Computed values

bare (110)-oriented Mo, band of the C-H stretch of CH3 bonded to Al and Mo (the lower in wavenumber of 2 such; one mode per cell) at the reacting site after the step AlHMe2 → AlMe2* + H*, 1.1 nm² supercell
functional: r2SCAN+rVV10
remark: the product may have lower forms
mean length of the stretching bonds: 1.120 Å
Cartesian force constant between the bond's two atoms (along the bond): 23.4 eV/Å²

2H-tungsten diselenide, oxygen on the selenium site next to a tungsten monovacancy, 2H polytype, at the measured lattice, charge -1, Cs symmetry, local vibrational mode: the 3rd highest of 4
functional: r²SCAN
remark: the ground state's spin is unsure; may lie within the host's longitudinal optical band
harmonic wavenumber: 317 cm-1

reaction Al(iPr-amd)(C2H5)* → Al(iPr-amd)* + C2H5* on Al-terminated NiAl(100), iPr-amd: N,N'-diisopropylacetamidinate
functional: harmonic transition-state theory on RPBE//rev-vdW-DF2
remark: the barrier may be far too high, as the top wasn't joined to the reactant; no saddle, as the path falls straight to the products
log10 of the forward rate constant in s⁻¹ (200 °C): 12.7
log10 of the forward rate constant in s⁻¹ (300 °C): 13.1
log10 of the forward rate constant in s⁻¹ (400 °C): 13.1
log10 of the backward rate constant in s⁻¹ (300 °C, per site at unit coverages): 12.2

MgZnO2 [Pmc2_1], ruthenium on the magnesium site, chemically ordered alloy
functional: r2SCAN with HSE06 band edges
zero phonon line (hole capture at charge 0): 2.94 eV
relaxation energy (hole capture at charge 0): 1.00 eV
mean phonon energy (hole capture at charge 0): 49 meV
lower bound on the Huang Rhys factor (hole capture at charge 0): 20.4
classical barrier to nonradiative capture (hole capture at charge 0): 0.94 eV
emission width at 300 K (hole capture at charge 0): 0.61 eV